DFT results

Compound & Case & Theory & Remark & Result \\
\hline
clean C54-TiSi$_2$(001) & O atom (bonded to H and C, and to Ti of the surface) of intact adsorbed acetic acid, coverage 0.64 × 10¹⁴ cm⁻² & RPBE ΔSCF on r²SCAN+rVV10 geometries & not checked against measurements; the thin slab distorts; the surface is metastable, as it has a lower form & binding-energy shift ΔE$_b$ of the O 1s photoemission peak after adding the work function of the surface without adsorbates, taking O attached to H and C in gas-phase AcOH as zero -2.57 eV \\
amorphous InGaZnO4 (cooled at 3 K/ps) & O atom (of a hydroxyl; neighbours Zn at 1.97 Å (which has 4 O), In at 2.12 Å (6 O); H at 0.971 Å; 0.97 Å from the defect) at interstitial H (charge +1; as a hydroxyl; nearest metals Zn at 2.4 Å, In at 2.7 Å, Zn at 2.9 Å, Ga at 3.0 Å and Zn at 3.0 Å) & r²SCAN ΔSCF & a learned potential made the glass; includes a lasting rearrangement of the glass; without the cell's charged background, about 0.2 eV higher per unit of positive charge & O 1s XPS binding energy shift vs. the mean over O atoms in the defect-free film 1.12 eV \\
amorphous indium gallium zinc oxide with an atomic ratio of In:Ga:Zn = 4:2:3 & O atom (neighbours Ga at 1.90 Å (which has 3 O), In at 2.07 Å (5 O), In at 2.33 Å (6 O), In at 2.40 Å (5 O); 2.42 Å from the defect) at an O vacancy (charge 0; the missing O was bonded to 2 In and 1 Ga; nearest metals Ga at 1.6 Å, In at 1.8 Å, In at 1.9 Å, In at 3.1 Å and Ga at 3.3 Å) & r²SCAN ΔSCF & not checked against measurements; a learned potential made the glass & O 1s XPS binding energy shift vs. the mean over O atoms in the defect-free film 0.31 eV \\
amorphous Al2O3 on amorphous InGa3Zn2O8 & O atom (bonded to 1 Al at 1.84 Å and 2 Ga at 1.84 to 1.94 Å; 0.5 Å into the amorphous Al2O3 from the interface) in a stack & HSE06 ΔSCF & atoms' shifts narrowly missed their lab check; one small model of the interface; includes this model's interface dipole & O 1s core-level shift with respect to the mean binding energy in the a-InGa$_3$Zn$_2$O$_8$ interior 0.22 eV \\
cubic yttrium(III) oxide & fluorine at the oxygen position (F$_\text{O}$), charge +1, atom: O with 4 Y at 2.18 to 2.35 Å, 4.6 Å from the defect & HSE06 ΔSCF on r²SCAN geometries & such values missed their lab check & ΔE$_B$(O 1s) relative to the perfect crystal 0.46 eV \\
amorphous InGaZnO$_4$ with an amorphous SiO$_2$ overlayer & O atom (bonded to 1 Si at 1.62 Å and 1 In at 2.09 Å with an angle of 125°; 0.8 Å into the amorphous InGaZnO4 from the interface) in a stack & PBEsol ΔSCF on HSE06 geometries & atoms' shifts narrowly missed their lab check; one small model of the interface & O 1s core-level shift with respect to the mean binding energy in the a-InGaZnO$_4$ interior 0.34 eV; O 1s binding energy shift without final-state screening, measured from the average line inside the amorphous InGaZnO$_4$ -0.38 eV; screening contribution to the O 1s binding energy shift relative to the average in the amorphous InGaZnO$_4$ interior 0.72 eV \\
sandwich of m-phase HfO$_2$(010) between tungsten (110) slabs (oxygen content raised by 5.6 atoms per nm²) & O atom (bonded to 3 W at 2.06 to 2.23 Å and 1 Hf at 2.06 Å; 1.2 Å outside the electrode's outer plane) in a stack & PBEsol ΔSCF on r²SCAN geometries & atoms' shifts narrowly missed their lab check; one small model of the interface; the shift's zero is unsure by a few tenths of an eV & O 1s core-electron binding energy shift (ΔCEBE), zeroed at the mean 3 to 5.5 Å from the metal in the monoclinic HfO$_2$(010) layer 0.43 eV; O 1s core-level shift in the initial-state approximation, relative to the average for atoms 3 to 5.5 Å from the metal in monoclinic HfO$_2$(010) 1.03 eV; final-state (screening) contribution to the O 1s binding energy shift with respect to the average in monoclinic HfO$_2$(010) at 3–5.5 Å from the metal -0.60 eV \\
SiO$_2$(101) (α-cristobalite, single SiOH: 4.9 nm⁻²) & O atom (in C3H9AlNO; bonded to C and Al; accepting an H bond from O) of the adsorbed product of the step O-AlMe(OiPr)* + NH3 → O-Al(NH2)(OiPr)* + CH4 (earlier: AlMe2(OiPr) monomer binds at O-H and loses Me as CH4), coverage 0.61 × 10¹⁴ cm⁻² & PBEsol ΔSCF on r²SCAN+rVV10 geometries & not checked against measurements; the product may have lower forms & O 1s XPS chemical shift vs. the O atom bonded to C and Al in gas-phase dimethylaluminium isopropoxide (DMAI) 0.11 eV \\
amorphous SiO$_2$ with an amorphous Y$_2$O$_3$ overlayer & O atom (bonded to 3 Y at 2.15 to 2.18 Å; 5.2 Å into the amorphous Y2O3 from the interface) in a stack & r²SCAN ΔSCF on HSE06 geometries & atoms' shifts narrowly missed their lab check; one small model of the interface & O 1s core-level shift with respect to the mean binding energy in the a-Y$_2$O$_3$ interior -0.17 eV \\
HfO$_2$ (monoclinic, (010) orientation) between TiN(001) electrode layers & O atom (bonded to 3 Hf at 2.02 to 2.09 Å; 2.5 Å from the defect's centre; 4.3 Å into the monoclinic HfO2(010) from the electrode's outer plane) at interstitial O (2.1 Å into the monoclinic HfO2(010) from the electrode's outer plane) in a stack & PBEsol ΔSCF on r²SCAN geometries & atoms' shifts narrowly missed their lab check; one small model of the interface; the stack has a lower, rebuilt form; includes a wider rearrangement of the stack; atoms move off their sites; the shift's zero is unsure by a few tenths of an eV & O 1s core-level binding-energy shift ΔE$_B$ from the mean peak position 3 to 5.5 Å from the metal in monoclinic HfO$_2$(010) with the defect absent -0.40 eV; initial-state component of the O 1s CLS vs. the mean line in pristine m-HfO$_2$(010) at 3–5.5 Å from the metal -0.52 eV; O 1s final-state shift relative to the mean line of defect-free monoclinic HfO$_2$(010) between 3 and 5.5 Å from the metal 0.12 eV \\
Mo(110)-(2×1) with 0.5 ML of O in threefold hollow sites & O atom (bonded to C, and to Mo of the surface) of intact adsorbed RuCpEt(CO)2, coverage 0.89 × 10¹⁴ cm⁻² & RPBE ΔSCF on r²SCAN+rVV10 geometries & not checked against measurements & core-level O 1s binding-energy shift (relative to O bonded to C in gaseous RuCpEt(CO)2, after adding the adsorbate-free surface's work function) -2.28 eV \\
SiO$_2$/GaN system (polar GaN orientations) & O atom (bonded to 2 Si at 1.60 to 1.61 Å with an angle of 152°; 5.2 Å into the amorphous SiO2 from the interface at the N face (000-1) of GaN) in a stack & r²SCAN ΔSCF on HSE06 geometries & atoms' shifts narrowly missed their lab check; one small model of the interface & O 1s core-level shift with respect to the mean binding energy in the a-SiO$_2$ interior -0.12 eV \\
monoclinic hafnium dioxide & fluorine-hydrogen pair (F$_\text{O}$–H$_\text{i}$), charge -2, on the O site with 4 Hf at 2.14 to 2.25 Å, atom: O with 4 Hf at 2.10 to 2.33 Å and 1 F at 2.47 Å, 2.2 Å from the defect & PBEsol ΔSCF on r²SCAN geometries & such values missed their lab check & oxygen 1s core-electron binding energy minus its value at the same site in the defect-free lattice -0.66 eV; O 1s core-level binding energy shift relative to the average over O sites in the perfect crystal -0.43 eV \\
clean TiN(100) surface & O atom (bonded to 2 H, and to Ti of the surface) of intact adsorbed H2O, coverage 0.86 × 10¹⁴ cm⁻² & RPBE ΔSCF on r²SCAN+rVV10 geometries & not checked against measurements & oxygen 1s core-electron binding energy shift (ΔCEBE) from O bonded to 2 H in gaseous H$_2$O, after addition of the work function of the surface without adsorbate -3.19 eV \\
amorphous SiO2 on β-Ga2O3(-201) & O atom (bonded to 2 Si at 1.61 to 1.63 Å with an angle of 170°; 1.4 Å into the amorphous SiO2 from the interface) in a stack & PBEsol ΔSCF on HSE06 geometries & atoms' shifts narrowly missed their lab check; one small model of the interface; includes this model's interface dipole & ΔE$_B$(O 1s) relative to the average inside β-Ga$_2$O$_3$ 1.38 eV; initial-state part of the O 1s shift (relative to the mean line inside the β-Ga2O3) 0.12 eV; final-state (screening) part of the O 1s shift (relative to the mean line inside the β-Ga2O3) 1.26 eV \\
amorphous indium gallium zinc oxide with an atomic ratio of In:Ga:Zn = 3:1:1 & O atom (neighbours In at 2.08 Å (which has 5 O), In at 2.20 Å (5 O), In at 2.26 Å (6 O), Zn at 2.43 Å (5 O); 2.67 Å from the defect) at interstitial H (charge -1; as H on metal; nearest metals In at 1.8 Å, Zn at 1.9 Å, Ga at 2.7 Å, In at 2.9 Å and In at 3.3 Å) & HSE06 ΔSCF on r²SCAN geometries & not checked against measurements; a learned potential made the glass; usually not the lowest form at this charge; without the cell's charged background, about 0.2 eV higher per unit of positive charge & O 1s XPS binding energy shift vs. the mean over O atoms in the defect-free film -0.72 eV \\
amorphous Al$_2$O$_3$ with 7.2 F atoms/nm² & O atom (bonded to C, and to Al of the surface) of intact adsorbed CoCp(CO)2, coverage 0.90 × 10¹⁴ cm⁻² & r²SCAN ΔSCF on r²SCAN+rVV10 geometries & not checked against measurements; one small patch, and a learned potential made the glass; the surface is metastable, as it has a lower form; a bond of the surface opens & core-level O 1s binding-energy shift (relative to O bonded to C in gaseous CoCp(CO)2) 1.10 eV; initial-state part of the O 1s shift (relative to O bonded to C in gaseous CoCp(CO)2) 1.90 eV; final-state (screening) part of the O 1s shift (relative to O bonded to C in gaseous CoCp(CO)2) -0.80 eV \\
Al$_2$O$_3$ (amorphous) between the (110) faces of two molybdenum electrodes & O atom (bonded to 3 Al at 1.83 to 1.91 Å and 1 Mo at 2.23 Å; 2.2 Å into the amorphous Al2O3 from the electrode's outer plane) in a stack & LAK ΔSCF on r²SCAN geometries & atoms' shifts narrowly missed their lab check; one small model of the interface; the stack has a lower, rebuilt form; the shift's zero is unsure by a few tenths of an eV & E$_B$ − ⟨E$_B$⟩ for O 1s (average taken in amorphous Al$_2$O$_3$, 3–5.5 Å from the metal) -0.20 eV \\
amorphous In-Ga-Zn oxide (In:Ga:Zn = 1:2:1) & O atom (of those within 4 Å) whose 1s level changes most at interstitial H (charge -1) & HSE06 ΔSCF on r²SCAN geometries & not checked against measurements; a learned potential made the glass; without the cell's charged background, about 0.2 eV higher per unit of positive charge; most sites include a lasting rearrangement of the glass; most sites probably have a lower form & average O 1s chemical shift from the mean oxygen binding energy in the defect-free film (15 sites) -0.37 eV; shift in O 1s core-electron binding energy (ΔCEBE) from the O average of the film without defects, minimum of 15 sites -0.89 eV; shift in O 1s core-electron binding energy (ΔCEBE) from the O average of the film without defects, maximum of 15 sites 0.32 eV \\
uncovered, distorted (100) face of TaN in its cubic phase & O atom (bonded to 2 H, and to Ta of the surface) of intact adsorbed H2O, coverage 0.65 × 10¹⁴ cm⁻² & PBEsol ΔSCF on r²SCAN+rVV10 geometries & not checked against measurements; the thin slab distorts; the surface is metastable, as it has a lower form; the slab is probably too thin, so it may be 0.4 eV off; at best metastable, as a reacted form is lower & oxygen 1s core-electron binding energy shift (ΔCEBE) from O bonded to 2 H in gaseous H$_2$O, after addition of the work function of the surface without adsorbate -1.97 eV \\
a-In-Ga-O (cation ratio In:Ga = 1:5) & O atom (neighbours Ga at 1.86 Å (which has 4 O), Ga at 1.87 Å (5 O), Ga at 1.90 Å (4 O); 2.49 Å from the defect) at an O vacancy holding one H (charge +1; as H on metal; the missing O was bonded to 3 Ga; nearest metals Ga at 1.8 Å, Ga at 2.2 Å, Ga at 2.3 Å, Ga at 2.8 Å and Ga at 3.4 Å) & LAK ΔSCF on r²SCAN geometries & not checked against measurements; a learned potential made the glass; without the cell's charged background, about 0.2 eV higher per unit of positive charge & O 1s XPS binding energy shift vs. the mean over O atoms in the defect-free film 0.38 eV \\
HfO$_2$ on indium-terminated (001) InAs & O atom (bonded to 1 Hf at 1.93 Å and 1 In at 2.02 Å with an angle of 128°; at the interface) in a stack & HSE06 ΔSCF & atoms' shifts narrowly missed their lab check; one small model of the interface & O 1s core-level shift with respect to the mean binding energy in the a-HfO$_2$ interior -1.51 eV \\
amorphous indium gallium zinc oxide with an atomic ratio of In:Ga:Zn = 1:3:6 & O atom (of a hydroxyl; neighbours Zn at 1.92 Å (which has 4 O), Zn at 2.05 Å (3 O); H at 0.982 Å; 0.98 Å from the defect) at interstitial H (charge -1; as a hydroxyl; nearest metals Zn at 2.5 Å, Zn at 2.5 Å, Zn at 2.6 Å, Zn at 2.8 Å and Zn at 3.0 Å) & LAK ΔSCF on r²SCAN geometries & a learned potential made the glass; it may ionize in a larger cell; metals trap two of the electrons, and in HSE06 such forms are almost never as stable as charge +1; without the cell's charged background, about 0.2 eV higher per unit of positive charge & O 1s XPS binding energy shift vs. the mean over O atoms in the defect-free film 0.04 eV \\
amorphous SiO$_2$ with an amorphous Hf$_{0.5}$Zr$_{0.5}$O$_2$ overlayer & O atom (bonded to 1 Si at 1.67 Å and 2 Zr at 2.18 Å; 0.6 Å into the amorphous Hf0.5Zr0.5O2 from the interface) in a stack & PBEsol ΔSCF on HSE06 geometries & atoms' shifts narrowly missed their lab check; one small model of the interface & O 1s core-level shift with respect to the mean binding energy in the a-Hf$_{0.5}$Zr$_{0.5}$O$_2$ interior 1.24 eV; O 1s binding energy shift without final-state screening, measured from the average line inside the amorphous Hf$_{0.5}$Zr$_{0.5}$O$_2$ 0.62 eV; screening contribution to the O 1s binding energy shift relative to the average in the amorphous Hf$_{0.5}$Zr$_{0.5}$O$_2$ interior 0.62 eV \\